First-principles data

Formula & Space group & Functional & Result \\
\hline
Ca2Cu2Ga3 & C2/m & r2SCAN & electrons per atom (filled shells, Cu 3d) 9.7; band centre from the Fermi level (filled shells, Cu 3d) -3.58 eV; electrons per atom (filled shells, Ga 4s) 1.3; band centre from the Fermi level (filled shells, Ga 4s) -6.45 eV; electrons per atom (filled shells, Ga 4p) 2.8; band centre from the Fermi level (filled shells, Ga 4p) -2.90 eV \\
C6 Gd3 Mn2 & P6_3/m & r2SCAN & electrons per atom (filled shells, C 2p) 3.2; band centre from the Fermi level (filled shells, C 2p) -5.25 eV \\
Tl2Ni(SO4)2·6H2O & P21/c & r2SCAN+U & electrons per atom (filled shells, Tl 6s) 2.0; band centre from the valence band top (filled shells, Tl 6s) -2.24 eV; electrons per atom (filled shells, Tl 6p) 0.4; band centre from the valence band top (filled shells, Tl 6p) -2.98 eV; electrons per atom (filled shells, Ni 3d) 8.2; band centre from the valence band top (filled shells, Ni 3d) -1.83 eV \\
Ir1 Ni1 Pt2 & Cmmm & r2SCAN & electrons per atom (filled shells, Ni 3d) 8.7; band centre from the Fermi level (filled shells, Ni 3d) -2.17 eV; electrons per atom (filled shells, Ir 5d) 7.9; band centre from the Fermi level (filled shells, Ir 5d) -3.40 eV; electrons per atom (filled shells, Pt 5d) 8.9; band centre from the Fermi level (filled shells, Pt 5d) -3.92 eV \\